Task: estimate the DFT (PBEsol) result for HgSnSe (space group P3m1).
Answer: shear modulus (Hill average) 12.85 GPa, Young's modulus (Hill average) 33.68 GPa, elastic constant C11 48.24 GPa, elastic constant C12 9.84 GPa, elastic constant C13 28.04 GPa and elastic constant C33 43.22 GPa